Calculated properties

We ran PBEsol on AgCl2Rb [No. 123] and found that its formation enthalpy is -1.04 eV per atom.
When Cl4N2PSb [No. 8] is calculated with PET-OMat-S+D3(BJ) (machine-learned potential), the formation enthalpy is -0.51 eV per atom.
We ran r²SCAN+rVV10 on ReMoO6 [P4/mnc] (remark: doubtful: the cells may differ in a second way, such as a distortion that only some of them made, so their differences needn't come from the stated change) and found that its formation enthalpy is -1.90 eV per atom.
We ran WC on Ti3C2Cr [P63/mmc] (remark: doubtful: it includes the strain energy of another functional's geometry) and found that its formation enthalpy is -0.54 eV per atom.
When GeMg2Na2Se [No. 25] is calculated with PBE+D3 (remark: doubtful: it includes the strain energy of another functional's geometry), the formation enthalpy is -0.46 eV per atom.
We ran LDA on AuCrFePt [No. 25] (remark: doubtful: it includes the strain energy of another functional's geometry) and found that its formation enthalpy is 0.05 eV per atom.
We ran PBE on Al2CSbTl [No. 99] (remark: doubtful: it includes the strain energy of another functional's geometry) and found that its formation enthalpy is 0.28 eV per atom.
We ran LAK on WFePtNi [P4mm] (remark: doubtful: it includes the strain energy of another functional's geometry) and found that its formation enthalpy is -0.07 eV per atom.
When AlN6Sc5 [No. 12] is calculated with PBEsol (remark: doubtful: it includes the strain energy of another functional's geometry), the formation enthalpy is -1.92 eV per atom.
When GeN4Pb2Zr [No. 8] is calculated with MACE-MPA-0 (machine-learned potential), the formation enthalpy is -0.19 eV per atom.
When BN2Sb [No. 156] is calculated with PET-MAD-S 1.6 (machine-learned potential) (remark: doubtful: it includes the strain energy of another functional's geometry), the formation enthalpy is 0.45 eV per atom.
We ran r²SCAN on CuIn2O4 [Fd-3m] and found that its formation enthalpy is -1.36 eV per atom.
We ran r²SCAN+rVV10 on CGe [No. 160] and found that its formation enthalpy is 0.32 eV per atom.
When Co3Cu2Ni [No. 8] is calculated with MACE-MPA-0 (machine-learned potential), the formation enthalpy is 0.06 eV per atom.
We ran r²SCAN on Cd2HgTe4Zn [No. 8] (remark: doubtful: it includes the strain energy of another functional's geometry) and found that its formation enthalpy is -0.37 eV per atom.
We ran SevenNet-l3i5 (machine-learned potential) on Ge2S5SbSc [No. 156] (remark: doubtful: it includes the strain energy of another functional's geometry) and found that its formation enthalpy is -0.64 eV per atom.